DFT results

* single gas-phase pair of neutral In and Au atoms, lowest electronic state found, relative to the separate atoms: scalar-relativistic PBE0 (remark: not checked against measurements) energy relative to the separated atoms at R = 0.9 Å 497.3 eV, energy relative to the separated atoms at R = 1 Å 316.7 eV, energy relative to the separated atoms at R = 1.1 Å 204.7 eV, energy relative to the separated atoms at R = 1.2 Å 133.6 eV, energy relative to the separated atoms at R = 1.3 Å 87.71 eV, energy relative to the separated atoms at R = 1.4 Å 56.71 eV
* single gas-phase pair of neutral C and Lu atoms, lowest electronic state found, relative to the separate atoms: scalar-relativistic r2SCAN (remark: not checked against measurements) energy relative to the separated atoms at R = 1.1 Å 21.89 eV, energy relative to the separated atoms at R = 1.2 Å 12.03 eV, energy relative to the separated atoms at R = 1.3 Å 5.929 eV, energy relative to the separated atoms at R = 1.4 Å 2.130 eV, energy relative to the separated atoms at R = 1.5 Å -0.272 eV, energy relative to the separated atoms at R = 1.6 Å -1.748 eV
* single gas-phase pair of neutral V and Br atoms, lowest electronic state found, relative to the separate atoms: scalar-relativistic PBE0 (remark: not checked against measurements) energy relative to the separated atoms at R = 0.25 Å 8560.8 eV, energy relative to the separated atoms at R = 0.3 Å 5595.3 eV, energy relative to the separated atoms at R = 0.35 Å 3879.6 eV, energy relative to the separated atoms at R = 0.4 Å 2662.6 eV, energy relative to the separated atoms at R = 0.45 Å 1860.8 eV, energy relative to the separated atoms at R = 0.5 Å 1342.4 eV
* an isolated pair of neutral Ne and Pt atoms, lowest electronic state found, relative to the separate atoms: scalar-relativistic Hartree-Fock (remark: not checked against measurements) energy relative to the separated atoms at R = 0.6 Å 636.9 eV, energy relative to the separated atoms at R = 0.7 Å 369.2 eV, energy relative to the separated atoms at R = 0.8 Å 224.5 eV
* an isolated pair of neutral Li and Tl atoms, lowest electronic state found, relative to the separate atoms: scalar-relativistic PBE0 (remark: not checked against measurements; lacks spin-orbit coupling, which matters here) energy relative to the separated atoms at R = 0.7 Å 150.4 eV, energy relative to the separated atoms at R = 0.8 Å 95.69 eV, energy relative to the separated atoms at R = 0.9 Å 61.70 eV, energy relative to the separated atoms at R = 1 Å 40.38 eV, energy relative to the separated atoms at R = 1.1 Å 26.91 eV, energy relative to the separated atoms at R = 1.2 Å 18.23 eV
* single gas-phase pair of neutral Ar and I atoms, lowest electronic state found, relative to the separate atoms: scalar-relativistic LDA (remark: not checked against measurements) energy relative to the separated atoms at R = 1.2 Å 83.99 eV, energy relative to the separated atoms at R = 1.3 Å 57.33 eV, energy relative to the separated atoms at R = 1.4 Å 39.27 eV, energy relative to the separated atoms at R = 1.5 Å 27.20 eV, energy relative to the separated atoms at R = 1.6 Å 19.11 eV, energy relative to the separated atoms at R = 1.8 Å 9.567 eV
* an isolated pair of neutral He and B atoms, lowest electronic state found, relative to the separate atoms: scalar-relativistic r2SCAN (remark: not checked against measurements) energy relative to the separated atoms at R = 0.6 Å 23.54 eV, energy relative to the separated atoms at R = 0.7 Å 13.46 eV, energy relative to the separated atoms at R = 0.8 Å 8.129 eV, energy relative to the separated atoms at R = 0.9 Å 5.342 eV, energy relative to the separated atoms at R = 1 Å 3.790 eV, energy relative to the separated atoms at R = 1.1 Å 2.764 eV
* single gas-phase pair of neutral Zn and Y atoms, lowest electronic state found, relative to the separate atoms: scalar-relativistic MP2 (remark: not checked against measurements) energy relative to the separated atoms at R = 0.9 Å 201.0 eV, energy relative to the separated atoms at R = 1 Å 127.9 eV, energy relative to the separated atoms at R = 1.1 Å 83.35 eV, energy relative to the separated atoms at R = 1.2 Å 55.00 eV, energy relative to the separated atoms at R = 1.3 Å 36.77 eV, energy relative to the separated atoms at R = 1.4 Å 25.04 eV
* single gas-phase pair of neutral He and Cl atoms, lowest electronic state found, relative to the separate atoms: scalar-relativistic PBE0 (remark: not checked against measurements) energy relative to the separated atoms at R = 0.6 Å 67.62 eV, energy relative to the separated atoms at R = 0.7 Å 39.94 eV, energy relative to the separated atoms at R = 0.8 Å 25.10 eV, energy relative to the separated atoms at R = 0.9 Å 16.96 eV, energy relative to the separated atoms at R = 1 Å 11.84 eV, energy relative to the separated atoms at R = 1.1 Å 8.346 eV
* single gas-phase pair of neutral Nb and In atoms, lowest electronic state found, relative to the separate atoms: scalar-relativistic MP2 (remark: not checked against measurements) energy relative to the separated atoms at R = 0.4 Å 5539.0 eV, energy relative to the separated atoms at R = 0.45 Å 3940.2 eV, energy relative to the separated atoms at R = 0.5 Å 2904.1 eV, energy relative to the separated atoms at R = 0.6 Å 1674.9 eV, energy relative to the separated atoms at R = 0.7 Å 989.0 eV, energy relative to the separated atoms at R = 0.8 Å 583.3 eV
* single gas-phase pair of neutral H and Te atoms, lowest electronic state found, relative to the separate atoms: scalar-relativistic ωB97M-V (remark: not checked against measurements) energy relative to the separated atoms at R = 0.6 Å 73.22 eV, energy relative to the separated atoms at R = 0.7 Å 44.82 eV, energy relative to the separated atoms at R = 0.8 Å 27.25 eV, energy relative to the separated atoms at R = 0.9 Å 15.91 eV, energy relative to the separated atoms at R = 1 Å 8.546 eV, energy relative to the separated atoms at R = 1.1 Å 3.800 eV
* an isolated pair of neutral Cu and La atoms, lowest electronic state found, relative to the separate atoms: scalar-relativistic MP2 (remark: not checked against measurements; less sure, as one determinant describes the pair poorly) energy relative to the separated atoms at R = 2 Å 0.333 eV
* an isolated pair of neutral Xe and Hg atoms, lowest electronic state found, relative to the separate atoms: scalar-relativistic CCSD(T) (remark: not checked against measurements) energy relative to the separated atoms at R = 1.8 Å 17.03 eV, energy relative to the separated atoms at R = 2 Å 8.916 eV, energy relative to the separated atoms at R = 2.2 Å 4.854 eV, energy relative to the separated atoms at R = 2.4 Å 2.712 eV, energy relative to the separated atoms at R = 2.6 Å 1.526 eV, energy relative to the separated atoms at R = 2.8 Å 0.847 eV
* single gas-phase pair of neutral Sc and Kr atoms, lowest electronic state found, relative to the separate atoms: scalar-relativistic MP2 (remark: not checked against measurements) energy relative to the separated atoms at R = 0.4 Å 2616.4 eV, energy relative to the separated atoms at R = 0.45 Å 1839.3 eV, energy relative to the separated atoms at R = 0.5 Å 1333.1 eV, energy relative to the separated atoms at R = 0.6 Å 764.8 eV, energy relative to the separated atoms at R = 0.7 Å 477.6 eV, energy relative to the separated atoms at R = 0.8 Å 310.3 eV
* single gas-phase pair of neutral Cl and Cr atoms, lowest electronic state found, relative to the separate atoms: scalar-relativistic LDA (remark: not checked against measurements) energy relative to the separated atoms at R = 1.8 Å -3.175 eV, energy relative to the separated atoms at R = 2 Å -4.355 eV
* single gas-phase pair of neutral S and Sr atoms, lowest electronic state found, relative to the separate atoms: scalar-relativistic Hartree-Fock (remark: not checked against measurements) energy relative to the separated atoms at R = 1.8 Å 5.410 eV, energy relative to the separated atoms at R = 2 Å 1.132 eV, energy relative to the separated atoms at R = 2.2 Å -0.839 eV
* an isolated pair of neutral Ca and Zn atoms, lowest electronic state found, relative to the separate atoms: scalar-relativistic MP2 (remark: not checked against measurements) energy relative to the separated atoms at R = 2.8 Å 0.361 eV, energy relative to the separated atoms at R = 3 Å 0.151 eV, energy relative to the separated atoms at R = 3.25 Å 0.021 eV
* single gas-phase pair of neutral Co and Pt atoms, lowest electronic state found, relative to the separate atoms: scalar-relativistic PBE0 (remark: not checked against measurements) energy relative to the separated atoms at R = 0.35 Å 7501.7 eV, energy relative to the separated atoms at R = 0.4 Å 5074.5 eV, energy relative to the separated atoms at R = 0.45 Å 3556.3 eV, energy relative to the separated atoms at R = 0.5 Å 2559.2 eV, energy relative to the separated atoms at R = 0.6 Å 1368.1 eV, energy relative to the separated atoms at R = 0.7 Å 742.3 eV
* an isolated pair of neutral N and Zr atoms, lowest electronic state found, relative to the separate atoms: scalar-relativistic MP2 (remark: not checked against measurements) energy relative to the separated atoms at R = 0.7 Å 201.6 eV, energy relative to the separated atoms at R = 0.9 Å 64.67 eV, energy relative to the separated atoms at R = 1 Å 34.50 eV, energy relative to the separated atoms at R = 1.1 Å 16.91 eV, energy relative to the separated atoms at R = 1.2 Å 6.507 eV, energy relative to the separated atoms at R = 1.3 Å 0.265 eV
* an isolated pair of neutral Sc and Cr atoms, lowest electronic state found, relative to the separate atoms: scalar-relativistic LDA (remark: not checked against measurements) energy relative to the separated atoms at R = 1.1 Å 33.18 eV, energy relative to the separated atoms at R = 1.2 Å 18.35 eV, energy relative to the separated atoms at R = 1.3 Å 9.178 eV, energy relative to the separated atoms at R = 1.4 Å 3.761 eV, energy relative to the separated atoms at R = 1.5 Å 0.407 eV, energy relative to the separated atoms at R = 1.6 Å -1.329 eV
* single gas-phase pair of neutral K and Rb atoms, lowest electronic state found, relative to the separate atoms: scalar-relativistic Hartree-Fock (remark: not checked against measurements) energy relative to the separated atoms at R = 3.25 Å 0.532 eV, energy relative to the separated atoms at R = 3.5 Å 0.324 eV
* an isolated pair of neutral Ag and Pb atoms, lowest electronic state found, relative to the separate atoms: scalar-relativistic LDA (remark: not checked against measurements) energy relative to the separated atoms at R = 0.4 Å 8472.4 eV, energy relative to the separated atoms at R = 0.45 Å 5921.1 eV, energy relative to the separated atoms at R = 0.5 Å 4279.7 eV, energy relative to the separated atoms at R = 0.6 Å 2399.0 eV, energy relative to the separated atoms at R = 0.7 Å 1388.2 eV, energy relative to the separated atoms at R = 0.8 Å 824.1 eV
* single gas-phase pair of neutral Pt and Bi atoms, lowest electronic state found, relative to the separate atoms: scalar-relativistic PBE0 (remark: not checked against measurements; lacks spin-orbit coupling, which matters here) energy relative to the separated atoms at R = 2 Å 0.648 eV, energy relative to the separated atoms at R = 2.2 Å -2.073 eV, energy relative to the separated atoms at R = 2.4 Å -2.681 eV
* single gas-phase pair of neutral Mn and Tc atoms, lowest electronic state found, relative to the separate atoms: scalar-relativistic ωB97M-V (remark: not checked against measurements) energy relative to the separated atoms at R = 1.2 Å 32.88 eV, energy relative to the separated atoms at R = 1.3 Å 18.13 eV, energy relative to the separated atoms at R = 1.4 Å 9.715 eV, energy relative to the separated atoms at R = 1.5 Å 5.196 eV, energy relative to the separated atoms at R = 1.6 Å 2.996 eV, energy relative to the separated atoms at R = 1.8 Å 1.506 eV
* an isolated pair of neutral As and Nb atoms, lowest electronic state found, relative to the separate atoms: scalar-relativistic MP2 (remark: not checked against measurements) energy relative to the separated atoms at R = 0.9 Å 244.5 eV, energy relative to the separated atoms at R = 1 Å 158.1 eV, energy relative to the separated atoms at R = 1.1 Å 102.8 eV, energy relative to the separated atoms at R = 1.2 Å 66.82 eV, energy relative to the separated atoms at R = 1.3 Å 42.71 eV, energy relative to the separated atoms at R = 1.4 Å 26.68 eV
* single gas-phase pair of neutral Li and Ge atoms, lowest electronic state found, relative to the separate atoms: scalar-relativistic ωB97M-V (remark: not checked against measurements) energy relative to the separated atoms at R = 1.3 Å 6.857 eV, energy relative to the separated atoms at R = 1.4 Å 4.735 eV, energy relative to the separated atoms at R = 1.5 Å 3.149 eV, energy relative to the separated atoms at R = 1.6 Å 1.668 eV, energy relative to the separated atoms at R = 1.8 Å -0.203 eV, energy relative to the separated atoms at R = 2 Å -1.127 eV
* single gas-phase pair of neutral Si and Pd atoms, lowest electronic state found, relative to the separate atoms: scalar-relativistic Hartree-Fock (remark: not checked against measurements) energy relative to the separated atoms at R = 0.5 Å 1205.3 eV, energy relative to the separated atoms at R = 0.6 Å 689.2 eV, energy relative to the separated atoms at R = 0.7 Å 419.5 eV, energy relative to the separated atoms at R = 0.8 Å 263.9 eV, energy relative to the separated atoms at R = 0.9 Å 164.5 eV, energy relative to the separated atoms at R = 1 Å 100.5 eV
* single gas-phase pair of neutral Ne and K atoms, lowest electronic state found, relative to the separate atoms: scalar-relativistic LDA (remark: not checked against measurements) energy relative to the separated atoms at R = 0.9 Å 67.80 eV, energy relative to the separated atoms at R = 1 Å 47.10 eV, energy relative to the separated atoms at R = 1.1 Å 33.61 eV, energy relative to the separated atoms at R = 1.2 Å 23.84 eV, energy relative to the separated atoms at R = 1.3 Å 16.54 eV, energy relative to the separated atoms at R = 1.4 Å 11.22 eV
* single gas-phase pair of neutral Cd and Cs atoms, lowest electronic state found, relative to the separate atoms: scalar-relativistic r2SCAN (remark: not checked against measurements) energy relative to the separated atoms at R = 0.8 Å 742.1 eV, energy relative to the separated atoms at R = 0.9 Å 472.1 eV, energy relative to the separated atoms at R = 1 Å 299.7 eV, energy relative to the separated atoms at R = 1.1 Å 192.8 eV, energy relative to the separated atoms at R = 1.2 Å 126.8 eV, energy relative to the separated atoms at R = 1.3 Å 85.34 eV
* an isolated pair of neutral P and As atoms, lowest electronic state found, relative to the separate atoms: scalar-relativistic Hartree-Fock (remark: not checked against measurements) energy relative to the separated atoms at R = 0.2 Å 9365.1 eV, energy relative to the separated atoms at R = 0.25 Å 5838.7 eV, energy relative to the separated atoms at R = 0.3 Å 3782.4 eV, energy relative to the separated atoms at R = 0.35 Å 2558.9 eV, energy relative to the separated atoms at R = 0.4 Å 1807.6 eV, energy relative to the separated atoms at R = 0.45 Å 1327.4 eV
* single gas-phase pair of neutral Cu and Ge atoms, lowest electronic state found, relative to the separate atoms: scalar-relativistic ωB97M-V (remark: not checked against measurements) energy relative to the separated atoms at R = 2 Å -1.607 eV
* single gas-phase pair of neutral Si and K atoms, lowest electronic state found, relative to the separate atoms: scalar-relativistic Hartree-Fock (remark: not checked against measurements) energy relative to the separated atoms at R = 1 Å 86.40 eV, energy relative to the separated atoms at R = 1.1 Å 58.22 eV, energy relative to the separated atoms at R = 1.2 Å 39.42 eV, energy relative to the separated atoms at R = 1.3 Å 27.12 eV, energy relative to the separated atoms at R = 1.4 Å 19.09 eV, energy relative to the separated atoms at R = 1.5 Å 13.78 eV